monoclinic scandium hafnium nitride (Sc5HfN5) in C2/m by DFT (r2SCAN) -> electrical resistivity due to phonon scattering at 300 K in the direction of highest conductivity, calculated with r²SCAN 18.36 uOhm cm
Nb3W in Fm-3m by DFT (r2SCAN) -> electrical resistivity due to phonon scattering at 300 K in the direction of highest conductivity, calculated with r²SCAN 11.25 uOhm cm, resistivity anisotropy ρ_max/ρ_min (r2SCAN) 1.00, electrical resistivity due to phonon scattering at 77 K, calculated with Ziman's formula and the r2SCAN functional 1.69 uOhm cm, r2SCAN relative temperature coefficient of the electron-phonon resistivity, d(ln ρ)/dT, at 300 K 0.363 % per K, Drude relaxation time at 300 K (r2SCAN) 5.9 fs, r2SCAN plasma frequency 8.57 eV
Zr2AlN in P63/mmc by DFT (r2SCAN) -> electrical resistivity due to phonon scattering at 300 K in the direction of highest conductivity, calculated with r²SCAN 22.32 uOhm cm
monoclinic scandium selenide (Sc5Se6) in C2/m by DFT (r2SCAN) -> electrical resistivity due to phonon scattering at 300 K in the direction of highest conductivity, calculated with r²SCAN 29.22 uOhm cm
tetragonal Mg-Al compound MgAl in P4/mmm by DFT (r2SCAN) -> electrical resistivity due to phonon scattering at 300 K in the direction of highest conductivity, calculated with r²SCAN 4.47 uOhm cm, resistivity anisotropy ρ_max/ρ_min (r2SCAN) 1.13, electrical resistivity due to phonon scattering at 77 K, calculated with Ziman's formula and the r2SCAN functional 0.55 uOhm cm, r2SCAN relative temperature coefficient of the electron-phonon resistivity, d(ln ρ)/dT, at 300 K 0.379 % per K, Drude relaxation time at 300 K (r2SCAN) 11.7 fs, r2SCAN plasma frequency 9.49 eV
cubic molybdenum silicide (MoSi) in P213 by DFT (r2SCAN) -> electrical resistivity due to phonon scattering at 300 K in the direction of highest conductivity, calculated with r²SCAN 85.90 uOhm cm, resistivity anisotropy ρ_max/ρ_min (r2SCAN) 1.00, electrical resistivity due to phonon scattering at 77 K, calculated with Ziman's formula and the r2SCAN functional 14.28 uOhm cm, r2SCAN relative temperature coefficient of the electron-phonon resistivity, d(ln ρ)/dT, at 300 K 0.362 % per K, Drude relaxation time at 300 K (r2SCAN) 3.8 fs, r2SCAN plasma frequency 3.86 eV
Ca3PtZn2 in Pnma by DFT (r2SCAN) -> electrical resistivity due to phonon scattering at 300 K in the direction of highest conductivity, calculated with r²SCAN 30.64 uOhm cm, resistivity anisotropy ρ_max/ρ_min (r2SCAN) 2.89, electrical resistivity due to phonon scattering at 77 K, calculated with Ziman's formula and the r2SCAN functional 10.23 uOhm cm, r2SCAN relative temperature coefficient of the electron-phonon resistivity, d(ln ρ)/dT, at 300 K 0.347 % per K, Drude relaxation time at 300 K (r2SCAN) 11.3 fs, r2SCAN plasma frequency 2.90 eV
α-titanium aluminium carbide 312 by DFT (r2SCAN) -> electrical resistivity due to phonon scattering at 300 K in the direction of highest conductivity, calculated with r²SCAN 12.36 uOhm cm, resistivity anisotropy ρ_max/ρ_min (r2SCAN) 5.21, electrical resistivity due to phonon scattering at 77 K, calculated with Ziman's formula and the r2SCAN functional 1.03 uOhm cm, r2SCAN relative temperature coefficient of the electron-phonon resistivity, d(ln ρ)/dT, at 300 K 0.457 % per K, Drude relaxation time at 300 K (r2SCAN) 26.6 fs, r2SCAN plasma frequency 3.29 eV
rhombohedral NOZr3 in R-3 by DFT (r2SCAN) -> electrical resistivity due to phonon scattering at 300 K in the direction of highest conductivity, calculated with r²SCAN 54.20 uOhm cm
C15 LaMg2 by DFT (r2SCAN) -> electrical resistivity due to phonon scattering at 300 K in the direction of highest conductivity, calculated with r²SCAN 54.01 uOhm cm
hexagonal calcium zinc germanide (CaZnGe) in P63/mmc by DFT (r2SCAN) -> electrical resistivity due to phonon scattering at 300 K in the direction of highest conductivity, calculated with r²SCAN 53.77 uOhm cm
rhombohedral Li-Cu-Ga compound Li3Cu3Ga2 in R3m by DFT (r2SCAN) -> electrical resistivity due to phonon scattering at 300 K in the direction of highest conductivity, calculated with r²SCAN 7.45 uOhm cm
tetragonal iron aluminum silicide (FeAl3Si2) in I4cm by DFT (r2SCAN) -> electrical resistivity due to phonon scattering at 300 K in the direction of highest conductivity, calculated with r²SCAN 50.36 uOhm cm, resistivity anisotropy ρ_max/ρ_min (r2SCAN) 2.91, electrical resistivity due to phonon scattering at 77 K, calculated with Ziman's formula and the r2SCAN functional 9.29 uOhm cm, r2SCAN relative temperature coefficient of the electron-phonon resistivity, d(ln ρ)/dT, at 300 K 0.397 % per K, Drude relaxation time at 300 K (r2SCAN) 16.0 fs, r2SCAN plasma frequency 1.85 eV
monoclinic Sr-Ag-In compound Sr2Ag3In in Cm by DFT (r2SCAN) -> electrical resistivity due to phonon scattering at 300 K in the direction of highest conductivity, calculated with r²SCAN 28.93 uOhm cm
orthorhombic Er-Ni-Cu compound Er3Ni3Cu in Cmcm by DFT (r2SCAN) -> electrical resistivity due to phonon scattering at 300 K in the direction of highest conductivity, calculated with r²SCAN 23.44 uOhm cm
orthorhombic hafnium titanium nitride (HfTi2N3) in Immm by DFT (r2SCAN) -> electrical resistivity due to phonon scattering at 300 K in the direction of highest conductivity, calculated with r²SCAN 21.90 uOhm cm, resistivity anisotropy ρ_max/ρ_min (r2SCAN) 1.13, electrical resistivity due to phonon scattering at 77 K, calculated with Ziman's formula and the r2SCAN functional 2.50 uOhm cm, r2SCAN relative temperature coefficient of the electron-phonon resistivity, d(ln ρ)/dT, at 300 K 0.408 % per K, Drude relaxation time at 300 K (r2SCAN) 4.3 fs, r2SCAN plasma frequency 7.00 eV